Simulation summary

Task: estimate the PET-OMat-S (machine-learned potential) result for tetragonal PtLaNAs (P4/nmm).
Answer: ΔE_f -0.80 eV/atom

Q: What does HSE give for Mg2Al3GaO8 (Cm)?
A: The ΔE_f is -2.77 eV/atom.

Task: estimate the SOGGA11 result for orthorhombic SrBa2S3 (Immm).
Answer: ΔE_f -1.91 eV/atom

Q: What does r²SCAN give for Sc2ZnSi2 (P4/mbm)?
A: The ΔE_f is -0.72 eV/atom.

Task: estimate the GGA-PBEsol result for trigonal ordered W0.25Mo0.75N (P-3m1).
Answer: ΔE_f -0.53 eV/atom

Q: What does LDA give for TaPt2Ni (I-4m2)?
A: The ΔE_f is -0.63 eV/atom.

Task: estimate the r²SCAN result for Li3Ag2HgAt6 (P31m).
Answer: ΔE_f -0.82 eV/atom

Q: What does r²SCAN+SOC give for tetragonal AlPt6Sc (P4/mmm)?
A: The ΔE_f is -0.89 eV/atom.

Task: estimate the LDA+SOC result for monoclinic HgCd2MgSSe3 (Pm) (remark: doubtful: it includes the strain energy of another functional's geometry).
Answer: ΔE_f -0.64 eV/atom

Q: What does PET-OMat-S+D3(BJ) (machine-learned potential) give for monoclinic GaInSc2S6 (Pm)?
A: The ΔE_f is -1.32 eV/atom.

Q: What does GGA-PBEsol give for Ba2AgCuAs2 (P-6m2)?
A: The ΔE_f is -0.77 eV/atom.

Task: estimate the GGA-PBEsol result for Cu2HgTiTe4 (I-42m).
Answer: ΔE_f -0.19 eV/atom